[r2SCAN] La5RhGa2 (Pbam): shear modulus = 17 GPa, Young's modulus = 45 GPa